With PBEsol, we obtain for Sr2Y (I4/mmm) (remark: doubtful: the average over energy may be far from the value at the Fermi level itself, and can even change the other way) a density of states within about 0.2 eV of the Fermi level of 1.944 states/eV per atom.